ZrFePt6 (P4/mmm) by r2SCAN => DOS(EF) 0.49 per eV per atom
orthorhombic Y5Sb2P (Pnma) by r2SCAN+rVV10 => DOS(EF) 0.52 per eV per atom
Ce6Mg23Sb (Fm-3m) by r2SCAN => DOS(EF) 0.71 per eV per atom
tetragonal WCr3 (P4/mmm) by r2SCAN => DOS(EF) 0.20 per eV per atom
monoclinic La2AgIn2 (C2/m) by r2SCAN => DOS(EF) 0.76 per eV per atom
orthorhombic Zr6TaIn5 (Cmmm) by r2SCAN => DOS(EF) 0.62 per eV per atom
MgRhCuIn (Pmmm) by r2SCAN => DOS(EF) 0.42 per eV per atom
cubic RhPtP (F-43m) by r2SCAN => DOS(EF) 0.70 per eV per atom
TiMnPt6 (P4/mmm) by r2SCAN => DOS(EF) 0.66 per eV per atom
tetragonal CaMo2Ge2C (P4/mmm) by r2SCAN => DOS(EF) 0.44 per eV per atom
Sr2Ir3ZnGe4 (P-4m2) by r2SCAN => DOS(EF) 0.59 per eV per atom
hexagonal YMg14Zr (P-6m2) by r2SCAN => DOS(EF) 0.58 per eV per atom